Simulation summary

With DFT-r2SCAN, we obtain for CoNiAlSi2 (cobalt nickel aluminum silicide) (space group P2/m) (superlattice period 1 + 1) a density of states within about 0.4 eV of the Fermi level of 0.229 states/eV per atom.
With DFT-PBEsol, we obtain for the Ti-Ta-Mo-Cu compound Ti2TaMoCu2 (space group P21/m) (superlattice period 2 + 2) a density of states within about 0.4 eV of the Fermi level of 0.732 states/eV per atom.